DFT results

LiHgPb2 (space group Pmma) by DFT-r2SCAN → crystal density 10.38 g/cc, E_hull (compound itself excluded from the hull) 17 meV per atom, atomization energy per atom 2.09 eV atom⁻¹, density of states at the Fermi energy 0.37 per eV per atom